DFT results

Crystal & System & Theory & Remark & Result \\
\hline
bare W(110) & reaction HfCp(NMe2)3 → C11H22HfN3* + H* (by C-H scission; HfCp(NMe2)3 = (cyclopentadienyl)tris(dimethylamido)hafnium) at a full inhibitor layer of 2,2,6,6-tetramethyl-3,5-heptanedione (enol) (bound by Hthd → C11H19O2* + ½ H2; 1.3 per nm²), 1.48 nm² cell, gas at 10 Pa & transition-state theory on rev-vdW-DF2//r2SCAN+rVV10 & not checked against measurements; a product has no bond to the surface, and might desorb; with estimated vibrations & log10 of the backward rate constant (s⁻¹) at 250 °C 9.4 \\
clean Mo(110) & reaction MoCl5 → MoCl4* + Cl* at a full inhibitor layer of butylphosphonic acid (bound by BuPO3H2 → PC4H10O3* + ½ H2; 5.9 per nm²), less one molecule per cell,, A = 1.54 nm², P = 10 Pa & transition-state theory on optB88-vdW//r2SCAN+rVV10 & not checked against measurements; a product has no bond to the surface, and might desorb; an unconfirmed saddle; each molecule is taken to wait as the bound ion; the inhibitors move aside, over an unknown barrier; the reference layer relaxed to a lower form; with estimated vibrations & log10 of the backward rate constant (s⁻¹) at 400 °C 5.2 \\
a-HfO$_2$ (6.7 OH/nm²) & reaction O-H* + HfI4 → O-HfI3* + HI at a full inhibitor layer of bis(dimethylamino)dimethylsilane (bound by SiMe2(NMe2)2 + H* → SiC4H12N* + C2H7N; 1.7 per nm²), A = 1.19 nm², P = 10 Pa & transition-state theory on r2SCAN+rVV10 & not checked against measurements; an unconfirmed saddle; one patch of a glass that a learned potential made; other bonds change too; with estimated vibrations & log10 of the backward rate constant (s⁻¹) at 250 °C -4.9; log10 of the reactive uptake coefficient at 250 °C 0.0 \\
TiN(111) capped by 1 ML O in the next-layer N positions, with one in three O bearing H & reaction O-H* + Mo(cht)(CO)3 → O-Mo(CO)3(cht·H)* (Mo(cht)(CO)3 = tricarbonyl(cycloheptatriene)molybdenum), A = 0.93 nm², P = 10 Pa & transition-state theory on optB88-vdW//r2SCAN+rVV10 & r2SCAN+rVV10 missed its lab check on sticking probabilities; a higher saddle may lie on the way; a lower path may exist; a structure isn't fully relaxed; crowded by its periodic images; with estimated vibrations & log10 of the backward rate constant (s⁻¹) at 250 °C 3.1 \\
bare Ru(0001) & reaction HfI4 → HfI3* + I* at a full inhibitor layer of trimethoxy(propyl)silane (bound by Si(nPr)(OMe)3 → SiC6H15O3* + ½ H2; 1.9 per nm²), 1.57 nm² cell, gas at 10 Pa & transition-state theory on optB88-vdW//r2SCAN+rVV10 & not checked against measurements; from a constrained structure, not a true saddle; other bonds change too; the inhibitors move aside, over an unknown barrier; the top may be a constrained point on the way into the layer; with estimated vibrations & log10 of the backward rate constant (s⁻¹) at 250 °C -8.2 \\
clean Co(0001) & reaction Mo(C6H6)2 → C12H11Mo* + H* (by C-H scission), A = 0.84 nm², P = 10 Pa & transition-state theory on rev-vdW-DF2//r2SCAN+rVV10 & this method missed its lab check on sticking probabilities; a higher saddle may lie on the way; crowded by its periodic images & log10 of the backward rate constant (s⁻¹) at 250 °C 8.3 \\
amorphous TiO2 with 4.1 OH per nm² & reaction O-H* + Hf(NMe2)4 → O-Hf(NMe2)3* + HNMe2 (Hf(NMe2)4 = tetrakis(dimethylamido)hafnium) at a full inhibitor layer of pyridine (bound by pyridine + H* → C5H6N*; 1.4 per nm²), 1.46 nm² cell, gas at 10 Pa & transition-state theory on rev-vdW-DF2//r2SCAN+rVV10 & not checked against measurements; from a constrained structure, not a true saddle; includes a rearrangement of the surface; one patch of a glass that a learned potential made; the reference layer relaxed to a lower form; with estimated vibrations & log10 of the backward rate constant (s⁻¹) at 250 °C 4.0 \\
clean Cu(111) & reaction [C2H5O]* + Hf(NEtMe)4 → NEtMe* + [C2H5O]Hf(NEtMe)3 (Hf(NEtMe)4 = tetrakis(ethylmethylamido)hafnium) at a full inhibitor layer of ethanol (bound by EtOH → C2H5O* + ½ H2; 4.7 per nm²), A = 1.48 nm², P = 10 Pa & transition-state theory on optB88-vdW//r2SCAN+rVV10 & not checked against measurements; a surface atom is drawn up, over an unknown barrier; from a constrained structure, not a true saddle; with estimated vibrations & log10 of the backward rate constant (s⁻¹) at 250 °C 10.7 \\
α-cristobalite SiO2(101) with 4.9 single silanols per nm² & reaction O-H* + MoCl5 → O-MoCl4* + HCl, 1.63 nm² cell, gas at 10 Pa & transition-state theory on optB88-vdW//r2SCAN+rVV10 & r2SCAN+rVV10 missed its lab check on sticking probabilities; a higher saddle may lie on the way & log10 of the backward rate constant (s⁻¹) at 250 °C 12.4; log10 of the reactive uptake coefficient at 250 °C 0.0 \\
β-Si3N4(0001) with 6.0 OH and 6.0 NH per nm² & reaction O-H* + HfCpCl3 → O-Hf(C5H5)Cl2* + HCl (HfCpCl3 = trichloro(cyclopentadienyl)hafnium), 1.50 nm² cell, gas at 10 Pa & transition-state theory on optB88-vdW//r2SCAN+rVV10 & r2SCAN+rVV10 missed its lab check on sticking probabilities; the slab has a lower form & log10 of the backward rate constant (s⁻¹) at 250 °C 11.9; log10 of the reactive uptake coefficient at 250 °C -3.8 \\
clean Pt(111) & reaction Hf(NMe2)4 → C8H23HfN4* + H* (by C-H scission; Hf(NMe2)4 = tetrakis(dimethylamido)hafnium) at a full inhibitor layer of ethanol (bound by EtOH → C2H5O* + ½ H2; 4.2 per nm²), less one molecule per cell,, A = 1.67 nm², P = 10 Pa & transition-state theory on rev-vdW-DF2//r2SCAN+rVV10 & not checked against measurements; from a constrained structure, not a true saddle; with estimated vibrations & log10 of the backward rate constant (s⁻¹) at 250 °C 8.1; log10 of the reactive uptake coefficient at 250 °C 0.0 \\
(0001) facet of wurtzite-type ZnO bearing 5.6 bridging hydroxyl (OH) groups per square nanometer & reaction MoO2Cl2 → MoO2Cl* + Cl*, A = 1.08 nm², P = 10 Pa & transition-state theory on optB88-vdW//r2SCAN+rVV10 & r2SCAN+rVV10 missed its lab check on sticking probabilities; a higher saddle may lie on the way; a lower path may exist; other bonds change too; the polar slab has an unscreened field & log10 of the backward rate constant (s⁻¹) at 250 °C 10.5 \\
amorphous Al2O3 with 7.2 OH per nm² & reaction O-H* + MoO2Cl2 → O-MoO2Cl* + HCl at a full inhibitor layer of CF3COOH (bound by CF3COOH + OH* → C2O2F3* + H2O; 3.6 per nm²), 1.11 nm² cell, gas at 10 Pa & transition-state theory on optB88-vdW//r2SCAN+rVV10 & not checked against measurements; an unconfirmed saddle; one patch of a glass that a learned potential made; other bonds change too; the slab has a lower form; with estimated vibrations & log10 of the backward rate constant (s⁻¹) at 400 °C 6.8 \\
wz-CoO(0001) with 5.7 bridging OH nm⁻², as a model of the native oxide on cobalt & reaction MoCl5 → MoCl4* + Cl* at a full inhibitor layer of aniline (bound by aniline + OH* → C6H6N* + H2O; 3.6 per nm²), A = 1.40 nm², P = 10 Pa & transition-state theory on r2SCAN+rVV10 & not checked against measurements; from a constrained structure, not a true saddle; its electronic state is in doubt; other bonds change too; the rate leaves out the wait in a deeper state, so may be far too fast; the top may be a constrained point on the way into the layer; with estimated vibrations & log10 of the backward rate constant (s⁻¹) at 400 °C 1.7 \\
a-Ta$_2$O$_5$ (4.7 OH/nm²) & reaction [C2H3O2]* + MoCl5 → Cl* + [C2H3O2]MoCl4* at a full inhibitor layer of acetic acid (bound by AcOH + OH* → C2H3O2* + H2O; 3.9 per nm²), A = 1.27 nm², P = 10 Pa & transition-state theory on optB88-vdW//r2SCAN+rVV10 & not checked against measurements; from a constrained structure, not a true saddle; in the adsorbed product the ligand only bridges to the surface; one patch of a glass that a learned potential made; other bonds change too; the slab has a lower form; with estimated vibrations & log10 of the backward rate constant (s⁻¹) at 400 °C 8.0 \\